Simulation summary

compound	space group	system	functional	remark	result
gaseous FeO(OH)	-	name: hydroxooxoiron	binary-encounter-Bethe (BEB) theory on Hartree-Fock orbitals with an ωB97M-V threshold	not checked against measurements; its ionization threshold is unsure; Hartree-Fock's electronic state may differ from DFT's; a ground state's spin is unsure	100 eV total electron ionisation (EI) cross-section 6.10 Å²; 200 eV total electron ionisation (EI) cross-section 5.52 Å²; 500 eV total electron ionisation (EI) cross-section 3.66 Å²; 1000 eV total electron ionisation (EI) cross-section 2.34 Å²
gaseous Pb(OH)	-	name: hydroxolead	PBE0-D3(BJ)//ωB97X-D3(BJ)	not checked against measurements	vertical IP 7.11 eV; adiabatic IE 7.01 eV; VEA 0.70 eV; adiabatic electron affinity 0.81 eV; first VDE of the corresponding monoanion 0.86 eV
beta-N<sub>4</sub>Si<sub>3</sub>	P6<sub>3</sub>/m	aluminum incorporated on the silicon sublattice, charge 0, spin 1/2, about Cs symmetry, nucleus: Si with 4 N at 1.69 to 1.76 Å, 3.45 Å from the atom with the most spin, mean of 2 alike	r2SCAN on HSE06 geometries	the isotropic part lacks core polarization	²⁹Si isotropic hyperfine coupling constant 5.38 MHz; b(²⁹Si) (A∥ = a + 2b) -0.38 MHz
one indium atom on an unsupported 1T-phase SnS<sub>2</sub> monolayer with one sulfur vacancy on the upper side	-	adatom arriving from the upper side, at its relaxed position, 47-atom periodic layer	HSE06+rVV10 on r2SCAN+rVV10 geometries	-	top filled electronic level, measured from the vacuum level on the side where the atom sits -5.58 eV; lowest unoccupied level relative to vacuum on the atom side -4.86 eV
AbC AcB-stacked antiparallel bilayer PtSe<sub>2</sub>	-	with +4% biaxial strain applied, stacking notation starts at the bottom, capitals mark anions	rev-vdW-DF2 with spin-orbit coupling	not checked against measurements	valence-band maximum (VBM) energy referenced to the upper vacuum level, at a fraction 0.21 of the path from Γ to K -5.179 eV; VBM weight on layer 1 from the bottom 52 %; VBM weight on layer 2 from the bottom 48 %; CBM energy vs. the upper vacuum level (at 0.50 of Γ→M) -4.897 eV; share of the CBM partial charge density in layer 1 from the bottom 45 %; share of the CBM partial charge density in layer 2 from the bottom 55 %
InGaZnO<sub>4</sub> in the amorphous state	-	In atom (bonded to 5 O; 3.53 Å from the defect) at an O vacancy holding two H (charge 0; as two H on metals; the missing O was bonded to 2 In and 1 Zn; nearest metals In at 2.0 Å, In at 2.4 Å, Zn at 3.2 Å, Ga at 3.3 Å and Ga at 3.6 Å)	DFT (r2SCAN)	such values missed their lab check, which had only other elements; a learned potential made the glass	¹¹⁵In NMR quadrupolar coupling parameter C_Q 242 MHz; electric field gradient asymmetry parameter 0.63
pseudomorphic Ta_2ML/W(110) surface	-	-	r2SCAN+rVV10	the added element's arrangement is assumed	work function Φ 5.17 eV
reaction RuO<sub>3</sub>(OH)* + H* → RuO<sub>3</sub>* + H<sub>2</sub>O* on the Ru(10-15) surface	-	-	optB88-vdW//rev-vdW-DF2	this method puts whole depositions too far uphill	surface reaction energy ΔE, each adsorbate in its own cell 0.20 eV
Hf(OiPr)4 adsorbed on TiN(111), with a full layer of NH in the places of the next N	-	molecularly adsorbed at 0.68 per nm²	vdW-DF2	an idealized termination	shortest bond from adsorbate Hf to surface N 2.24 Å
α-cristobalite SiO<sub>2</sub>(101) surface with 4.9 single silanol groups per nm²	-	O atom (in C5H7HfO2; bonded to H and Hf; accepting an H bond from O, donating an H bond to O; one of 2 alike) of the adsorbed product of the step O-Hf(C5H5)(NMe2)(OH)* + H2O → O-Hf(C5H5)(OH)2* + HNMe2 (earlier: HfCp(NMe2)3 binds at O-H and loses NMe2 as HNMe2, then H2O replaces the grafted group's NMe2 with OH, releasing HNMe2), 0.61 nm⁻² coverage	PBEsol ΔSCF on r2SCAN+rVV10 geometries	not checked against measurements; the product may have lower forms	ΔE<sub>B</sub>(O 1s) relative to O bound to 2 H in H<sub>2</sub>O(g) -2.52 eV
gaseous PtOCl2⁺	-	doublet, cation of: dichlorooxoplatinum	ωB97X-D3(BJ)	-	Pt–O distance 1.679 Å; centre-to-ligand Pt–Cl distance 2.130 Å; θ(Cl–Pt–Cl) 116 degrees; bond angle ∠(Cl–Pt–O) 122 degrees
Si	-	interstitial manganese atom, charge 0, spin 3/2, about C3v symmetry, nucleus: Si with 4 Si at 2.36 to 2.42 Å and 1 Mn at 2.70 Å, 2.7 Å from the atom with the most spin, mean of 3 alike	DD-PBE0 on HSE06 geometries	the isotropic part lacks core polarization	²⁹Si isotropic hyperfine coupling constant -2.57 MHz; b(²⁹Si) (A∥ = a + 2b) -1.71 MHz